Calculated properties

## SnS-type monolayer of Sn$_{2}$SSe (Sn and S above, Sn and Se below), relaxed from a polar start
r²SCAN+rVV10 results
remark: not checked against measurements
length of the shortest Sn–S bond at the 5-coordinated Sn site: 2.57 angstrom
d$_{max}$(Sn–S) for 5-coordinated Sn: 3.43 angstrom
length of the shortest Sn–Se bond at the 5-coordinated Sn site: 2.69 angstrom
d$_{max}$(Sn–Se) for 5-coordinated Sn: 3.28 angstrom